With r2SCAN + T-matrix and Boltzmann transport, we obtain for a F_C center in 4H-carborundum (4H phase, F displaced from the C h site on relaxation, +1 charge state, 1×10²⁰ defects per cm³, without scattering by free carriers, isotropic average) (remark: this method missed its lab check on dopants that give free carriers; the defect's scattering is probably a little low) a lattice thermal conductivity κL at 300 K for a boundary mean free path of 20 nm of 24.2 W m⁻¹ K⁻¹, a lattice thermal conductivity κL at 300 K for a boundary mean free path of 100 nm of 48.1 W m⁻¹ K⁻¹ and a lattice thermal conductivity κL at 300 K for a boundary mean free path of 1000 nm of 77.7 W m⁻¹ K⁻¹.
Calculations on vanadium incorporated on the zinc sublattice in wurtzite zinc monoxide (charge state +3, free-carrier scattering neglected, defect concentration 1 × 10²⁰ cm⁻³, directionally averaged) with r2SCAN + T-matrix and Boltzmann transport (remark: this method missed its lab check on dopants that give free carriers; the defect's scattering is probably a little low) yield a LTC at 300 K with the defect modelled solely by changes in interatomic force constants of 26.0 W m⁻¹ K⁻¹.
Calculations on a Ba_Ga center in zinc-blende gallium monoarsenide (1×10²⁰ cm⁻³ defects in the -1 charge state, Ba displaced from the lattice site on relaxation, without phonon–carrier scattering) with HSE06 (partly with r2SCAN force constants) + T-matrix and Boltzmann transport (remark: the same calculation in r2SCAN missed its lab check on dopants that give free carriers; the defect's scattering is probably a little low; from a small supercell, whose images affect the defect strongly; rough, as an atom is too loosely held to be harmonic) yield a lattice thermal conductivity κL at 300 K for a boundary mean free path of 20 nm of 4.94 W m⁻¹ K⁻¹, a lattice thermal conductivity κL at 300 K for a boundary mean free path of 100 nm of 8.41 W m⁻¹ K⁻¹ and a lattice thermal conductivity κL at 300 K for a boundary mean free path of 1000 nm of 11.4 W m⁻¹ K⁻¹.
Calculations on a Siᵢ center in α-aluminium oxide ([defect] = 1×10²⁰ cm⁻³, q = +4, ignoring scattering from mobile carriers) with PBEsol (partly with r2SCAN force constants) + T-matrix and Boltzmann transport (remark: the same calculation in r2SCAN missed its lab check on dopants that give free carriers; the defect's scattering is probably a little low) yield a κL (⊥ c, 300 K) of 26.2 W m⁻¹ K⁻¹ and a κph(300 K) along c of 26.2 W m⁻¹ K⁻¹.
Calculations on an O_P center in zinc-blende gallium monophosphide (defects of charge -1, ignoring scattering from mobile carriers) with HSE06 (partly with r2SCAN force constants) + T-matrix and Boltzmann transport (remark: the same calculation in r2SCAN missed its lab check on dopants that give free carriers; the defect's scattering is probably a little low; from a small supercell, whose images affect the defect strongly) yield a κ_lat(300 K) at a defect concentration of 1×10¹⁷ cm⁻³ of 113 W m⁻¹ K⁻¹, a phononic thermal conductivity at 300 K with 1 × 10¹⁸ defects per cubic centimeter of 107 W m⁻¹ K⁻¹, a κph (T = 300 K, n_def = 1 × 10¹⁹ cm⁻³) of 78.8 W m⁻¹ K⁻¹, a phononic thermal conductivity at 300 K with 1 × 10²⁰ defects per cubic centimeter of 39.2 W m⁻¹ K⁻¹ and a lattice thermal conductivity at 300 K for a defect concentration of 1 × 10²¹ cm⁻³ of 15.2 W m⁻¹ K⁻¹.
With HSE06 (partly with r2SCAN force constants) + T-matrix and Boltzmann transport, we obtain for a Co_Si center in diamond cubic elemental silicon (space group Fd-3m) (charge-neutral, 1 unpaired spin) (remark: the same calculation in r2SCAN missed its lab check; leaves out scattering by the defect's spin or reorientation; rough, as it's largely extrapolated to long waves; rough, as its electronic state depends on the k-points) a lattice thermal conductivity at 300 K for a defect concentration of 1 × 10²¹ cm⁻³ of 13.6 W m⁻¹ K⁻¹.
Calculations on a Mo_Ga center in wurtzite gallium mononitride (space group P6₃mc) (defect density 1e20 cm-3, +1 charge state, 2 unpaired spins, electron-phonon scattering not included) with r2SCAN + T-matrix and Boltzmann transport (remark: this method missed its lab check on dopants that give free carriers; the defect's scattering is probably a little low; leaves out scattering by the defect's spin or reorientation) yield a κL (⊥ c, 300 K) of 147 W m⁻¹ K⁻¹ and a κph(300 K) along c of 133 W m⁻¹ K⁻¹.
With HSE06 (partly with r2SCAN force constants) + T-matrix and Boltzmann transport, we obtain for a B_P center in zinc-blende indium monophosphide (defects of charge -2, ignoring scattering from mobile carriers) (remark: the same calculation in r2SCAN missed its lab check on dopants that give free carriers; the defect's scattering is probably a little low) a κ_lat(300 K) at a defect concentration of 1×10¹⁷ cm⁻³ of 71.6 W m⁻¹ K⁻¹, a phononic thermal conductivity at 300 K with 1 × 10¹⁸ defects per cubic centimeter of 71.0 W m⁻¹ K⁻¹, a κph (T = 300 K, n_def = 1 × 10¹⁹ cm⁻³) of 65.6 W m⁻¹ K⁻¹, a phononic thermal conductivity at 300 K with 1 × 10²⁰ defects per cubic centimeter of 44.0 W m⁻¹ K⁻¹ and a lattice thermal conductivity at 300 K for a defect concentration of 1 × 10²¹ cm⁻³ of 22.2 W m⁻¹ K⁻¹.
Calculations on interstitial H in monoclinic HfO2 (space group P21/c) (charge -1, no free-carrier scattering, 1e20 defects/cm³, axes a < b < c) with r2SCAN + T-matrix and Boltzmann transport (remark: this method missed its lab check on dopants that give free carriers; the defect's scattering is probably a little low; the host's anharmonic force constants fit less well than usual) yield a κph (∥ a, 300 K) of 11.6 W m⁻¹ K⁻¹, a phonon thermal conductivity in the b direction at 300 K of 12.9 W m⁻¹ K⁻¹ and a κ_lat normal to the ab plane at 300 K of 9.90 W m⁻¹ K⁻¹.
Calculations on an As_Zn center in IGZO (ZnInGaO₄) (space group R3m) (modeled as ordered, q = +1 defects at 1E20/cm³, no phonon scattering by electrons or holes) with HSE06 (partly with r2SCAN force constants) + T-matrix and Boltzmann transport (remark: the same calculation in r2SCAN missed its lab check on dopants that give free carriers; the defect's scattering is probably a little low; the real, disordered material conducts heat much less well) yield a κL (⊥ c, 300 K) of 18.5 W m⁻¹ K⁻¹ and a κph(300 K) along c of 13.0 W m⁻¹ K⁻¹.
Calculations on a Sb_Al center in wurtzite aluminium nitride (space group P6₃mc) (neutral defect, directionally averaged) with HSE06 (partly with r2SCAN force constants) + T-matrix and Boltzmann transport (remark: the same calculation in r2SCAN missed its lab check) yield a κ_lat(300 K) at a defect concentration of 1×10¹⁷ cm⁻³ of 337 W m⁻¹ K⁻¹, a phononic thermal conductivity at 300 K with 1 × 10¹⁸ defects per cubic centimeter of 316 W m⁻¹ K⁻¹, a κph (T = 300 K, n_def = 1 × 10¹⁹ cm⁻³) of 237 W m⁻¹ K⁻¹, a phononic thermal conductivity at 300 K with 1 × 10²⁰ defects per cubic centimeter of 102 W m⁻¹ K⁻¹ and a lattice thermal conductivity at 300 K for a defect concentration of 1 × 10²¹ cm⁻³ of 26.8 W m⁻¹ K⁻¹.
With HSE06 (partly with r2SCAN force constants) + T-matrix and Boltzmann transport, we obtain for a Crᵢ center in zinc-blende boron monophosphide (1 × 10²⁰ neutral defects per cubic centimeter) (remark: the same calculation in r2SCAN missed its lab check; from a small supercell, whose images affect the defect strongly) a lattice thermal conductivity κL at 300 K for a boundary mean free path of 20 nm of 24.0 W m⁻¹ K⁻¹, a lattice thermal conductivity κL at 300 K for a boundary mean free path of 100 nm of 49.6 W m⁻¹ K⁻¹ and a lattice thermal conductivity κL at 300 K for a boundary mean free path of 1000 nm of 94.0 W m⁻¹ K⁻¹.
With r2SCAN + T-matrix and Boltzmann transport, we obtain for Fe on Si's site in β-Si3N4 (space group P63/m) (charge -1, 5 unpaired electrons, no free-carrier scattering, 1e20 defects/cm³, averaged over directions) (remark: this method missed its lab check on dopants that give free carriers; the defect's scattering is probably a little low; leaves out scattering by the defect's spin or reorientation; this method makes the pure crystal's conductivity far too high) a LTC at 300 K with the defect modelled solely by changes in interatomic force constants of 122 W m⁻¹ K⁻¹.
With HSE06 (partly with r2SCAN force constants) + T-matrix and Boltzmann transport, we obtain for a N_Sb center in zinc-blende aluminium antimonide (1 × 10²⁰ neutral defects per cubic centimeter) (remark: the same calculation in r2SCAN missed its lab check) a lattice thermal conductivity κL at 300 K for a boundary mean free path of 20 nm of 3.94 W m⁻¹ K⁻¹, a lattice thermal conductivity κL at 300 K for a boundary mean free path of 100 nm of 7.97 W m⁻¹ K⁻¹ and a lattice thermal conductivity κL at 300 K for a boundary mean free path of 1000 nm of 16.0 W m⁻¹ K⁻¹.
Calculations on a N_O center in rutile tin(IV) oxide (space group P4₂/mnm) (charge state -1, free-carrier scattering neglected, defect concentration 1 × 10²⁰ cm⁻³, directionally averaged) with PBEsol (partly with r2SCAN force constants) + T-matrix and Boltzmann transport (remark: the same calculation in r2SCAN missed its lab check on dopants that give free carriers) yield a κ_lat at 300 K with the defects modeled as pure mass disorder of 38.3 W m⁻¹ K⁻¹.
Calculations on interstitial Fe in α-Ga2O3 (space group R-3c) (charge +2, 4 unpaired electrons, no free-carrier scattering, averaged over directions) with r2SCAN + T-matrix and Boltzmann transport (remark: this method missed its lab check on dopants that give free carriers; the defect's scattering is probably a little low; leaves out scattering by the defect's spin or reorientation) yield a κ_lat(300 K) at a defect concentration of 1×10¹⁷ cm⁻³ of 16.3 W m⁻¹ K⁻¹, a phononic thermal conductivity at 300 K with 1 × 10¹⁸ defects per cubic centimeter of 16.3 W m⁻¹ K⁻¹, a κph (T = 300 K, n_def = 1 × 10¹⁹ cm⁻³) of 15.7 W m⁻¹ K⁻¹, a phononic thermal conductivity at 300 K with 1 × 10²⁰ defects per cubic centimeter of 12.5 W m⁻¹ K⁻¹ and a lattice thermal conductivity at 300 K for a defect concentration of 1 × 10²¹ cm⁻³ of 6.63 W m⁻¹ K⁻¹.
Calculations on a Cuᵢ center in zinc-blende boron monoarsenide (defects of charge +1, ignoring scattering from mobile carriers) with r2SCAN + T-matrix and Boltzmann transport (remark: this method missed its lab check on dopants that give free carriers) yield a κ_lat(300 K) at a defect concentration of 1×10¹⁷ cm⁻³ of 1430 W m⁻¹ K⁻¹, a phononic thermal conductivity at 300 K with 1 × 10¹⁸ defects per cubic centimeter of 1240 W m⁻¹ K⁻¹, a κph (T = 300 K, n_def = 1 × 10¹⁹ cm⁻³) of 599 W m⁻¹ K⁻¹, a phononic thermal conductivity at 300 K with 1 × 10²⁰ defects per cubic centimeter of 161 W m⁻¹ K⁻¹ and a lattice thermal conductivity at 300 K for a defect concentration of 1 × 10²¹ cm⁻³ of 54.7 W m⁻¹ K⁻¹.
Calculations on Be on Al's site in zinc-blende AlAs (space group F-43m) (charge -1, no free-carrier scattering, 1e20 defects/cm³) with HSE06 (partly with r2SCAN force constants) + T-matrix and Boltzmann transport (remark: the same calculation in r2SCAN missed its lab check on dopants that give free carriers; the defect's scattering is probably a little low) yield a lattice thermal conductivity κL at 300 K for a boundary mean free path of 20 nm of 8.58 W m⁻¹ K⁻¹, a lattice thermal conductivity κL at 300 K for a boundary mean free path of 100 nm of 22.5 W m⁻¹ K⁻¹ and a lattice thermal conductivity κL at 300 K for a boundary mean free path of 1000 nm of 51.0 W m⁻¹ K⁻¹.
With PBEsol (partly with r2SCAN force constants) + T-matrix and Boltzmann transport, we obtain for a Hᵢ center in bromellite (beryllium monoxide) (charge state +1, free-carrier scattering neglected, defect concentration 1 × 10²⁰ cm⁻³, directionally averaged) (remark: the same calculation in r2SCAN missed its lab check on dopants that give free carriers; the defect's scattering is probably a little low; rough, as an atom is too loosely held to be harmonic) a lattice thermal conductivity κL at 300 K for a boundary mean free path of 20 nm of 44.7 W m⁻¹ K⁻¹, a lattice thermal conductivity κL at 300 K for a boundary mean free path of 100 nm of 96.7 W m⁻¹ K⁻¹ and a lattice thermal conductivity κL at 300 K for a boundary mean free path of 1000 nm of 145 W m⁻¹ K⁻¹.
Calculations on an Al_Zr center in monoclinic zirconium oxide (space group P2₁/c) (charge state -1, free-carrier scattering neglected, defect concentration 1 × 10²⁰ cm⁻³, directionally averaged) with PBEsol (partly with r2SCAN force constants) + T-matrix and Boltzmann transport (remark: the same calculation in r2SCAN missed its lab check on dopants that give free carriers; the host's anharmonic force constants fit less well than usual) yield a κ_lat at 300 K with the defects modeled as pure mass disorder of 10.4 W m⁻¹ K⁻¹.
With HSE06 (partly with r2SCAN force constants) + T-matrix and Boltzmann transport, we obtain for F on N's site in BN (space group F-43m) (neutral) (remark: the same calculation in r2SCAN missed its lab check; from a small supercell, whose images affect the defect strongly; rough, as a distortion around the defect is nearly unstable) a κ_lat(300 K) at a defect concentration of 1×10¹⁷ cm⁻³ of 900 W m⁻¹ K⁻¹, a phononic thermal conductivity at 300 K with 1 × 10¹⁸ defects per cubic centimeter of 870 W m⁻¹ K⁻¹, a κph (T = 300 K, n_def = 1 × 10¹⁹ cm⁻³) of 718 W m⁻¹ K⁻¹, a phononic thermal conductivity at 300 K with 1 × 10²⁰ defects per cubic centimeter of 339 W m⁻¹ K⁻¹ and a lattice thermal conductivity at 300 K for a defect concentration of 1 × 10²¹ cm⁻³ of 93.0 W m⁻¹ K⁻¹.
With HSE06 (partly with r2SCAN force constants) + T-matrix and Boltzmann transport, we obtain for a Cd_C center in carbon (C) (space group Fd-3m) (+1 charge state with 3 unpaired e⁻, excluding scattering by free carriers) (remark: the same calculation in r2SCAN missed its lab check on dopants that give free carriers; leaves out scattering by the defect's spin or reorientation; rough, as it's largely extrapolated to long waves; from a small supercell, whose images affect the defect strongly) a lattice thermal conductivity at 300 K for a defect concentration of 1 × 10²¹ cm⁻³ of 124 W m⁻¹ K⁻¹.
With r2SCAN + T-matrix and Boltzmann transport, we obtain for a Ni_Ge center in zinc-blende Ge₀.₅Si₀.₅ (space group F-43m) (ordered structure, neutral charge state, defect concentration 1×10²⁰ cm⁻³) (remark: this method missed its lab check; rough, as its electronic state depends on the k-points; the real, disordered material conducts heat much less well) a κ_lat at 300 K with the defects modeled as pure mass disorder of 120 W m⁻¹ K⁻¹ and a LTC at 300 K with the defect modelled solely by changes in interatomic force constants of 24.3 W m⁻¹ K⁻¹.
Calculations on a Be_Mg center in magnesium monoxide (MgO) (space group Fm-3m) (charge state 0, optimized geometry with off-center Be, 1E20 defects/cc) with r2SCAN + T-matrix and Boltzmann transport (remark: this method missed its lab check) yield a κ_lat at 300 K with the defects modeled as pure mass disorder of 51.3 W m⁻¹ K⁻¹ and a LTC at 300 K with the defect modelled solely by changes in interatomic force constants of 43.6 W m⁻¹ K⁻¹.